Simulation summary

Compound & Case & Method & Remark & N 1s final-state shift vs. the substrate line [eV] \\
\hline
AlN(0001) surface with three F atoms per four surface Al atoms & N atom (bonded to 2 C and Si, and to Al of the surface) of intact adsorbed SiMe3(NMe2), coverage 1.00 per nm² & r2SCAN ΔSCF on r2SCAN+rVV10 geometries & its lab check passed, but had no case like this; the slab has an unscreened polarization field; a bond of the surface opens & 0.38 \\